First-principles data

[PBEsol] W5Ag3 [Cmm2, orthorhombic]: V/N = 16 Å³/atom
[EAM (force field)] beta′-TiCu4 (remark: without LO-TO splitting): top zone-centre optical mode = 282 1/cm